First-principles data

Methoxo(methyl)bis(methylcyclopentadienyl)hafnium adsorbed on a full inhibitor layer of acetylacetone (enol) (bound by Hacac + NH2* → C5H7O2* + NH3; 3.4 per nm²) on non-crystalline Si3N4 with 4.3 surface NH2 and 4.3 surface NH per square nanometer (supercell area of 1.16 nm²) was studied in rev-vdW-DF2//r2SCAN+rVV10 (remark: not checked against measurements; one patch of a glass that a learned potential made; the slab has a lower form), where its molecular adsorption energy, E(surface + molecule) − E(surface) − E(molecule) equals -0.72 eV.
MoO2Cl2 adsorbed on a full inhibitor layer of 1-hexyne (bound by BuCCH → C6H9* + ½ H2; 5.9 per nm²), less one molecule per cell, on Mo(110) (clean surface) (supercell area of 1.54 nm²) was studied in rev-vdW-DF2//r2SCAN+rVV10 (remark: not checked against measurements; it binds more strongly between the inhibitors), where its molecular adsorption energy, E(surface + molecule) − E(surface) − E(molecule) equals -0.50 eV.
Bis(ethylcyclopentadienyl)ruthenium adsorbed on a full inhibitor layer of trimethoxy(propyl)silane (bound by Si(nPr)(OMe)3 + H* → SiC5H13O2* + CH4O; 1.6 per nm²) on amorphous Ta2O5 with 4.7×10¹⁴ OH/cm² (supercell area of 1.27 nm²) was studied in rev-vdW-DF2//r2SCAN+rVV10 (remark: not checked against measurements; one patch of a glass that a learned potential made; the slab has a lower form), where its molecular adsorption energy, E(surface + molecule) − E(surface) − E(molecule) equals -0.85 eV.
Within optB88-vdW//r2SCAN+rVV10, MoCl5 adsorbed on a full inhibitor layer of C6H6 (bound by C6H6 → C6H5* + ½ H2; 2.7 per nm²), less one molecule per cell, on W(110) (clean surface) (supercell area of 1.48 nm²) (remark: not checked against measurements) is found to have a molecular adsorption energy, E(surface + molecule) − E(surface) − E(molecule) of -5.34 eV.
Within rev-vdW-DF2//r2SCAN+rVV10, NH3 adsorbed on a full inhibitor layer of aniline (bound by aniline → C6H6N* + ½ H2; 5.4 per nm²) on Cu(111) (clean surface) (supercell area of 1.48 nm²) (remark: r2SCAN+rVV10 missed its lab check on layers' densities and losses; the reference surface relaxed to a lower form) is found to have a molecular adsorption energy, E(surface + molecule) − E(surface) − E(molecule) of -0.07 eV.
Trichloro(cyclopentadienyl)hafnium adsorbed on a full inhibitor layer of acetic acid (bound by AcOH → C2H3O2* + ½ H2; 7.6 per nm²) on Ru(0001) (clean surface) (supercell area of 1.57 nm²) was studied in r2SCAN+rVV10 (remark: not checked against measurements), where its molecular adsorption energy, E(surface + molecule) − E(surface) − E(molecule) equals -0.46 eV.
Within HSE06-D3(BJ)//r2SCAN+rVV10, (tert-butyl)phosphine adsorbed on methylated amorphous SiO2 (a model of SiOCH), with 2.8 Si-CH3 and 1.4 OH per nm² (1.45 nm² cell) (remark: not checked against measurements; one patch of a glass that a learned potential made; the slab may have a lower form) is found to have a molecular adsorption energy, E(surface + molecule) − E(surface) − E(molecule) of -0.77 eV.
MoCl5 adsorbed on a full inhibitor layer of CF3C2H4SH (bound by CF3C2H4SH + OH* → C3H4SF3* + H2O; 2.7 per nm²), less one molecule per cell, on amorphous Al2O3 with 7.2×10¹⁴ OH/cm² (supercell area of 1.11 nm²) was studied in optB88-vdW//r2SCAN+rVV10 (remark: not checked against measurements; one patch of a glass that a learned potential made; the slab has a lower form), where its molecular adsorption energy, E(surface + molecule) − E(surface) − E(molecule) equals -2.04 eV.
Within ωB97M-V//r2SCAN+rVV10, Mo(CO)6 adsorbed on amorphous TiO2 with 4.1×10¹⁴ OH/cm² (supercell area of 1.46 nm²) (remark: not checked against measurements; one patch of a glass that a learned potential made) is found to have a molecular adsorption energy, E(surface + molecule) − E(surface) − E(molecule) of -0.74 eV.
Methoxo(methyl)bis(methylcyclopentadienyl)hafnium adsorbed on a full inhibitor layer of acetylacetone (enol) (bound by Hacac + OH* → C5H7O2* + H2O; 3.3 per nm²) on amorphous HfO2 with 6.7×10¹⁴ OH/cm² (supercell area of 1.19 nm²) was studied in ωB97M-V//r2SCAN+rVV10 (remark: not checked against measurements; one patch of a glass that a learned potential made), where its molecular adsorption energy, E(surface + molecule) − E(surface) − E(molecule) equals -0.86 eV.
Within r2SCAN+rVV10, MoO2Cl2 adsorbed on a full inhibitor layer of ethanol (bound by EtOH + OH* → C2H5O* + H2O; 3.4 per nm²), less one molecule per cell, on a-WO3 with 4.1 OH/nm² (W native oxide model) (supercell area of 1.46 nm²) (remark: not checked against measurements; one patch of a glass that a learned potential made) is found to have a molecular adsorption energy, E(surface + molecule) − E(surface) − E(molecule) of -0.76 eV.
Within HSE06-D3(BJ)//r2SCAN+rVV10, trichloro(cyclopentadienyl)hafnium adsorbed on Si(100)-(2×1), with one H on each dimer atom (1.18 nm² cell) (remark: not checked against measurements) is found to have a molecular adsorption energy, E(surface + molecule) − E(surface) − E(molecule) of -0.67 eV.